Calculated properties

[MACE-MPA-0 (machine-learned potential)] CoAuB2 (Amm2): volume per atom = 10 Å^3/atom